## ScAgTe2 (space group R3m)
B1WC results
calculated direct band gap: 1.899 eV

## Sc2Pd2Zn (space group Immm)
DFT (PBEsol) results
formation energy: -0.7 eV atom⁻¹

## Sn2ZrS4Te2 (space group P3m1)
HSE06 hybrid DFT results
density of states N(E) averaged over approximately E<sub>F</sub> ± 0.2 eV: 0.141 states/eV per atom

## rhombohedral magnesium gallium hafnium oxide MgGa<sub>2</sub>HfO<sub>6</sub> (space group #146)
MACE-MPA-0 (machine-learned potential) results
average volume per atom: 11 Å³ per atom